First-principles data

- c-boron nitride, Mg at the B position adjacent to H in an interstitial position, charge 0, nearly C3v symmetry: RPBE at r²SCAN's lattice bond length H-N (at the defect) 1.000 Å, distance H···N (to the nearest acceptor that the defect's H faces) 1.704 Å
- wurtzite aluminium nitride (P63mc, #186), Li at the Al position adjacent to H in an interstitial position, charge -1, C3v symmetry: r2SCAN bond length H-N (at the defect) 1.012 Å, distance H···N (to the nearest acceptor that the defect's H faces) 2.567 Å, bond length Li-H (at the defect) 1.751 Å, net spin moment 0 μB
- cassiterite (stannic oxide), N at the O position adjacent to H in an interstitial position, charge 0, Cs symmetry: PBEsol at r²SCAN's lattice bond length H-N (at the defect) 1.040 Å, distance H···O (to the nearest acceptor that the defect's H faces) 2.058 Å